First-principles data

DFT-HSE06 run on elemental silicon (Si), Te_Si-Sb_Si pair, charge 0, spin 1/2, about C3v symmetry, nucleus: Si with 4 Si at 2.36 Å, 4.46 Å from the atom with the most spin, mean of 3 alike (remark: the cell is far too small for this state; the isotropic part lacks core polarization) finished: ²⁹Si a_iso = -21.6 MHz, silicon-29 dipolar hyperfine coupling constant (A∥ − A_iso)/2 = 0.12 MHz
PBEsol on HSE06 geometries run on alpha-quartz silicon(IV) oxide, S_O-N_O pair, charge 0, spin 1/2, about C1 symmetry, nucleus: Si with 3 O at 1.60 to 1.61 Å and 1 S at 2.09 Å, 4.33 Å from the atom with the most spin (remark: the isotropic part lacks core polarization) finished: ²⁹Si a_iso = -1.87 MHz, silicon-29 dipolar hyperfine coupling constant (A∥ − A_iso)/2 = -1.31 MHz
DFT-HSE06 run on 4H-carborundum, Cl_C-Be_Si pair, 4H polytype, charge 0, spin 1/2, on the hexagonal site of C and the quasi-cubic site of Si, about C1 symmetry, nucleus: Si with 4 C at 1.88 to 1.89 Å and 1 Si at 2.63 Å, 2.63 Å from the atom with the most spin (remark: rough, as it's sensitive to the k-mesh; the isotropic part lacks core polarization) finished: ²⁹Si a_iso = -37.8 MHz, silicon-29 dipolar hyperfine coupling constant (A∥ − A_iso)/2 = -1.45 MHz
PBEsol on HSE06 geometries run on hafnon (hafnium(IV) silicate), V_Hf-Si_Hf pair, charge -1, spin 1/2, about C1 symmetry, nucleus: Si with 4 O at 1.62 to 1.63 Å, 3.49 Å from the atom with the most spin (remark: the isotropic part lacks core polarization) finished: ²⁹Si a_iso = 1.01 MHz, silicon-29 dipolar hyperfine coupling constant (A∥ − A_iso)/2 = -0.25 MHz